Computed values

| compound | space group | functional | remark | enthalpy of mixing ΔH_mix with respect to pure P3221 selenium and P3221 sulfur [meV atom⁻¹] |
|---|---|---|---|---|
| Se5S4 | P1 | PET-OMAD-S+D3(BJ) (machine-learned potential) | doubtful: the cell and its end members may not have kept one structure | 35.38 |